{"formula": "(0001)-oriented Bi3Te4 surface", "sg": "R-3m", "xc": "r²SCAN+rVV10", "electron work function [eV]": 4.43}
{"formula": "SeCl2", "sg": "P212121", "xc": "r²SCAN+D4", "V/N [Å3/atom]": 29.0}
{"formula": "ordered ZnSe0.2S0.8", "sg": "I-4", "xc": "r2SCAN", "calculated bandgap energy [eV]": 2.51}
{"formula": "InGe2S", "sg": "P-3m1", "xc": "r²SCAN+rVV10", "V/N [Å3/atom]": 24.6}
{"formula": "CaCoB4", "sg": "Cmmm", "xc": "LDA", "mass per unit volume [g cm⁻³]": 4.43, "energy relative to competing phases [meV per atom]": 28, "DOS at the Fermi level [per eV per atom]": 0.20}
{"formula": "ordered Mg0.5Zn0.5Te", "sg": "P3m1", "xc": "r²SCAN+rVV10", "mass per unit volume [g cm⁻³]": 5.09, "energy relative to competing phases [meV per atom]": 100, "crystal binding energy relative to isolated atoms [eV/atom]": 2.81}
{"formula": "Mg2HfIr2Ag", "sg": "P-3m1", "xc": "r2SCAN", "V/N [Å3/atom]": 16.5}
{"formula": "spinel CdAl2S4", "xc": "G₀W₀@r²SCAN", "p-type Fermi surface complexity factor N_v*K* from G0W0": 13.1, "m_h* (G0W0, lightest direction) [m_e]": 0.92, "G0W0 hole effective mass along the heaviest direction [m_e]": 0.92, "assured Fermi surface complexity factor for holes from G0W0": 7.6, "assured DOS mass m_d* for holes from G₀W₀ [m_e]": 3.87}
{"formula": "NbTeSe", "sg": "Imm2", "xc": "PBEsol", "V/N [Å3/atom]": 25.8}
{"formula": "TiVO3", "sg": "R32", "xc": "r²SCAN+U with independent particles and r²SCAN+U's gap, at long wavelengths", "Δn(ω→0) in the IPA": 0.431, "zero-frequency IPA refractive index n(0)": 3.52}
{"formula": "HfB2O5", "sg": "P21/c", "xc": "HSE06", "calculated E_g (direct) [eV]": 6.42}
{"formula": "ZnIn3AsSe4", "sg": "R3m", "xc": "r2SCAN", "modulus of elasticity in shear [GPa]": 17, "elastic modulus (E) [GPa]": 42}
{"formula": "NaPb2IO6", "sg": "Fm-3m", "xc": "r2SCAN", "V/N [Å3/atom]": 13.6}
{"formula": "Nb8V2Tc4O7", "sg": "P4/mmm", "xc": "r2SCAN", "mass per unit volume [g cm⁻³]": 8.15, "energy relative to competing phases [meV per atom]": 135, "crystal binding energy relative to isolated atoms [eV/atom]": 6.54, "DOS at the Fermi level [per eV per atom]": 0.49}
{"formula": "Zn3Mn3GeReN8", "sg": "R3m", "xc": "r2SCAN", "remark": "the magnetic order is undecided", "maximum on-site magnetic moment [Bohr magnetons]": 3.51, "J_s [T]": 0.24, "Fermi-level spin polarization magnitude [%]": 100, "energy gain of the FM state over the most stable alternative spin configuration [meV per magnetic atom]": -153}
{"formula": "Ca3Mg6SnGeSi3", "sg": "P63", "case": "(10-10) surface", "xc": "r2SCAN", "γ_surf [J/m^2]": 0.96}